Relaxed structures from a DFT study of interstitial H in amorphous In-Ga oxide (In:Ga = 3:1)

They can include metastable forms and reference structures, such as a clean host or a free molecule. Learned potentials proposed many of the starting structures, and made any amorphous part.

A periodic cell (Ga18HIn54O108, charge -1), relaxed in r2SCAN:
181
Lattice="13.272 0 0 0 13.272 0 0 0 13.272" pbc="T T T"
O 4.831 12.441 0.01
O 5.843 2.239 0.092
O 8.674 7.305 0.056
O 9.296 9.826 0.245
O 8.598 4.71 0.28
O 3.713 5.056 0.406
O 3.579 9.725 0.351
O 3.238 2.128 0.517
O 11.427 2.725 0.508
O 1.229 7.017 0.512
O 5.876 7.12 0.833
In 12.144 0.551 0.867
Ga 12.659 10.687 0.995
In 9.451 11.741 1.019
Ga 7.429 6.06 1.118
H 2.386 12.164 1.104
In 12.753 4.18 1.229
O 11.341 5.747 1.245
In 12.607 7.567 1.242
O 6.494 10.152 1.171
In 7.063 0.823 1.31
In 4.75 3.517 1.464
In 9.662 2.869 1.56
O 1.523 3.982 1.641
Ga 9.132 8.578 1.604
In 4.918 8.875 1.774
O 6.487 4.587 1.946
O 11.265 11.299 2.046
In 3.911 12.312 1.974
In 2.347 5.994 2.115
In 2.028 1.898 2.208
O 10.817 8.092 2.299
O -0.001 9.455 2.253
O 5.457 0.433 2.549
O 0.256 0.785 2.481
O 10.655 1.059 2.484
O 8.418 6.902 2.56
O 8.206 12.384 2.633
O 8.061 2.026 2.724
Ga 10.206 6.129 2.699
O 3.213 7.95 2.73
O 9.415 4.433 2.962
O 3.706 2.887 3.144
O 0.498 6.672 3.137
O 12.271 3.714 3.158
O 8.435 9.411 3.164
In 6.898 10.848 3.252
O 4.797 10.909 3.287
O 2.87 0.261 3.493
O 3.849 5.465 3.564
In 7.512 3.878 3.655
O 5.949 8.229 3.664
In 11.616 10.076 3.721
In 1.484 8.707 3.76
In 12.113 1.823 3.891
O 2 10.778 3.931
In 9.11 0.416 4.006
Ga 7.725 7.908 4.158
In 1.018 12.711 4.157
In 4.736 1.371 4.276
In 12.907 5.149 4.469
O 10.874 6.194 4.468
In 4.396 7.182 4.62
Ga 3.561 4.03 4.75
O 5.922 3.203 4.818
O 12.483 11.795 4.786
O 1.602 4.366 4.973
O 0.382 1.18 5.122
O 7.877 6.109 5.137
O 13.122 9.116 5.135
In 3.638 11.407 5.077
O 10.713 1.055 5.208
O 10.424 9.281 5.178
O 7.675 1.021 5.382
O 9.692 11.949 5.427
O 2.552 7.753 5.515
O 7.091 11.032 5.521
O 9.063 3.629 5.633
Ga 9.58 5.368 5.565
O 3.33 2.37 5.707
O 4.725 13.099 5.736
O 7.984 8.648 5.899
O 12.219 3.574 5.967
In 11.545 7.78 6.013
Ga 9.032 10.281 5.991
Ga 11.296 12.623 6.124
In 1.104 2.659 6.289
O 3.886 5.167 6.299
O 13.077 6.348 6.26
Ga 0.262 10.559 6.277
O 1.618 11.904 6.267
O 4.261 9.994 6.39
In 7.27 2.825 6.55
In 1.895 5.885 6.509
O 5.503 7.427 6.452
In 6.718 12.885 6.468
Ga 6.993 6.4 6.811
In 6.228 9.419 6.792
In 10.491 2.375 6.86
O 10.365 6.11 7.084
O 12.139 11.27 7.29
O 6.551 4.659 7.4
In 2.982 8.784 7.441
In 3.932 1.337 7.487
O 11.458 0.591 7.56
O 6.003 1.517 7.61
In 12.29 4.933 7.726
O 1.064 4.216 7.789
O 1.111 9.712 7.792
O 1.776 1.396 7.94
Ga 4.741 4.619 7.868
O 9.317 10.387 7.89
O 11.404 8.522 8.008
O 8.689 2.287 8.113
O 1.924 7.041 8.216
In 1.581 12.575 8.227
O 7.769 7.041 8.347
O 3.641 12.675 8.409
O 3.873 3.179 8.55
O 11.118 3.478 8.529
O 7.068 12.534 8.467
Ga 11.133 10.348 8.558
O 6.063 10.1 8.746
In 9.845 7.122 8.921
In 0.18 8.144 8.934
O 4.869 5.801 9.273
O 12.272 6.35 9.324
O 3.808 8.546 9.344
In 7.178 1.338 9.428
In 1.927 3.133 9.405
In 8.611 11.552 9.547
In 5.231 12.005 9.507
In 11.693 0.378 9.556
O 10.742 11.736 9.791
In 9.595 3.551 9.875
In 6.836 6.018 10.044
In 3.047 6.635 10.002
O 0.343 12.555 9.957
O 0.087 2.008 10.15
Ga 5.352 9.088 10.133
O 12.38 9.62 10.133
O 8.963 5.727 10.383
O 8.474 0.125 10.536
O 7.622 3.167 10.455
O 5.571 0.527 10.581
O 9.868 8.504 10.6
O 1.96 4.892 10.667
O 1.129 7.592 10.823
O 10.605 1.617 10.883
O 6.514 7.936 10.966
In 13.226 5.86 11.146
O 2.773 2.283 11.2
O 7.687 10.602 11.151
O 4.907 10.658 11.177
O 11.05 4.416 11.263
In 1.295 0.714 11.399
In 0.099 10.99 11.382
Ga 11.462 8.687 11.491
O 1.96 10.233 11.631
O 2.916 12.793 11.588
In 12.178 2.758 11.758
O 6.171 5.202 11.942
O 3.804 7.274 11.862
In 8.224 8.767 11.887
Ga 9.314 0.643 12.047
In 4.347 1.038 12.19
O 11.756 7.037 12.245
In 7.276 3.471 12.448
In 10.008 5.803 12.412
Ga 3.432 11.165 12.359
O 0.21 4.356 12.538
In 2.197 8.405 12.578
In 2.248 3.781 12.655
In 6.469 11.297 12.688
Ga 4.931 6.242 12.801
O 12.403 9.499 12.867
O 0.31 1.574 12.954
O 10.58 12.975 13.019
O 8.621 1.968 13.175
O 13.261 12.06 13.23
O 7.871 12.735 13.224

A periodic cell (Ga18HIn54O108, charge -1), relaxed in HSE06:
181
Lattice="13.272 0 0 0 13.272 0 0 0 13.272" pbc="T T T"
O 8.69 7.305 0.043
O 4.824 12.446 0.003
O 5.843 2.248 0.079
O 8.567 4.722 0.244
O 3.617 9.695 0.33
O 9.244 9.832 0.275
O 3.722 5.039 0.408
O 3.231 2.127 0.521
O 11.45 2.698 0.509
O 1.23 7.034 0.523
O 5.884 7.094 0.818
In 12.15 0.524 0.852
Ga 12.592 10.625 1.012
In 9.421 11.736 1.043
Ga 7.434 6.041 1.121
H 2.432 12.076 1.112
In 12.749 4.165 1.212
O 6.45 10.171 1.19
In 7.055 0.833 1.3
O 11.385 5.743 1.254
In 12.62 7.562 1.296
In 9.683 2.822 1.535
In 4.748 3.501 1.459
O 1.516 3.991 1.609
Ga 9.137 8.558 1.609
In 4.927 8.839 1.754
O 6.481 4.564 1.95
In 3.939 12.334 1.985
In 2.327 6.007 2.121
O 11.216 11.244 2.072
In 2.025 1.909 2.204
O 10.801 8.044 2.292
O 13.249 9.459 2.313
O 5.434 0.503 2.522
O 0.271 0.778 2.46
O 10.675 1.035 2.487
O 8.412 6.878 2.554
O 8.093 1.989 2.704
Ga 10.211 6.112 2.687
O 3.198 7.971 2.733
O 8.196 12.374 2.656
O 9.422 4.403 2.904
O 3.688 2.917 3.141
O 12.323 3.693 3.159
O 0.503 6.676 3.155
O 8.408 9.385 3.159
In 6.9 10.836 3.259
O 4.82 10.973 3.325
O 2.866 0.281 3.473
In 7.541 3.831 3.617
O 3.807 5.491 3.572
O 5.926 8.209 3.643
In 1.484 8.73 3.783
In 11.632 10.127 3.785
In 12.128 1.803 3.866
In 9.131 0.398 4.008
O 2.01 10.796 3.993
Ga 7.703 7.896 4.15
In 1.042 12.727 4.179
In 4.714 1.399 4.268
In 12.889 5.144 4.473
O 10.87 6.168 4.465
In 4.373 7.197 4.613
Ga 3.5 4.055 4.743
O 5.989 3.151 4.792
O 12.504 11.835 4.793
O 1.58 4.385 4.992
O 0.417 1.218 5.09
O 7.889 6.138 5.146
In 3.667 11.415 5.093
O 10.735 1.061 5.205
O 13.128 9.141 5.169
O 10.43 9.266 5.187
O 7.753 1.004 5.426
O 9.729 11.922 5.388
O 2.55 7.772 5.525
O 7.088 11.055 5.535
O 9.079 3.65 5.638
Ga 9.576 5.391 5.585
O 3.341 2.395 5.7
O 4.727 13.127 5.723
O 7.955 8.677 5.877
O 12.234 3.583 5.992
In 11.553 7.784 6.032
Ga 9.022 10.281 5.976
Ga 11.302 12.627 6.12
In 1.086 2.683 6.297
O 3.865 5.178 6.292
O 13.067 6.35 6.257
Ga 0.277 10.563 6.325
O 1.599 11.921 6.318
O 5.497 7.449 6.423
O 4.258 10.014 6.42
In 7.29 2.824 6.537
In 1.884 5.907 6.518
In 6.711 12.906 6.463
Ga 6.968 6.407 6.792
In 6.224 9.434 6.797
In 10.5 2.38 6.854
O 10.362 6.149 7.094
O 12.108 11.249 7.284
O 6.539 4.661 7.352
In 3.944 1.379 7.48
In 2.984 8.793 7.453
O 11.45 0.584 7.562
O 6.011 1.534 7.603
In 12.302 4.939 7.739
O 1.074 4.236 7.79
Ga 4.743 4.632 7.847
O 1.109 9.685 7.812
O 1.793 1.435 7.924
O 9.286 10.382 7.877
O 11.396 8.508 8.044
O 8.693 2.289 8.107
O 1.95 7.051 8.223
In 1.594 12.646 8.239
O 7.733 7.064 8.327
O 3.644 12.729 8.42
O 3.876 3.203 8.544
O 11.084 3.514 8.505
Ga 11.096 10.326 8.538
O 7.056 12.548 8.463
O 6.065 10.131 8.742
In 9.783 7.159 8.9
In 0.197 8.141 8.963
O 4.883 5.818 9.244
O 12.371 6.32 9.335
O 3.836 8.558 9.34
In 7.184 1.328 9.422
In 1.945 3.176 9.41
In 11.654 0.293 9.542
In 8.572 11.535 9.544
In 5.221 12.034 9.508
In 9.564 3.558 9.84
O 10.704 11.682 9.778
In 6.82 6.066 10.043
In 3.084 6.655 9.997
O 0.332 12.564 9.953
O 0.149 2.079 10.135
Ga 5.367 9.128 10.135
O 12.404 9.609 10.181
O 8.942 5.745 10.335
O 8.475 0.11 10.533
O 7.633 3.13 10.456
O 5.569 0.541 10.577
O 9.871 8.501 10.605
O 2.011 4.917 10.686
O 1.175 7.612 10.833
O 10.663 1.522 10.88
O 6.529 7.97 10.958
O 2.801 2.309 11.206
In 0.039 5.88 11.162
O 7.675 10.601 11.167
O 4.901 10.691 11.17
In 1.311 0.756 11.349
O 10.914 4.301 11.301
In 0.113 10.986 11.396
Ga 11.479 8.637 11.493
O 2.897 12.811 11.604
In 12.173 2.739 11.729
O 1.955 10.244 11.686
O 6.161 5.19 11.901
O 3.813 7.256 11.868
In 8.241 8.777 11.895
Ga 9.323 0.629 12.041
In 4.345 1.042 12.184
O 11.742 6.957 12.163
In 7.274 3.467 12.429
In 9.98 5.793 12.368
Ga 3.432 11.184 12.386
O 0.205 4.329 12.504
In 2.226 8.401 12.589
In 2.257 3.788 12.657
In 6.459 11.293 12.702
Ga 4.935 6.212 12.795
O 0.271 1.512 12.901
O 12.376 9.381 12.938
O 10.546 12.965 13.063
O 8.625 1.965 13.155
O 13.188 11.986 13.239
O 7.844 12.731 13.245
